crystal; symmetry; case; functional; remark; Ea,eff(V_Rh, ∥b, 300 °C), formation + migration [eV]; total effective activation energy Qb for diffusion parallel to the b axis by the Si antisite/vacancy defect pair at 300 °C, sum of formation and migration terms [eV]; Q_eff for Rh interstitial-mediated diffusion, ∥ b, 300 °C (E_f + Em) [eV]; Q_eff for Si interstitial-mediated diffusion, ∥ b, 300 °C (E_f + Em) [eV]
Rh2Si; Pnma; 0.2 at.% excess Si; r²SCAN + dilute-defect thermodynamics; this method missed its lab check on diffusion in compounds; 1.43; 1.26; 5.37; 2.54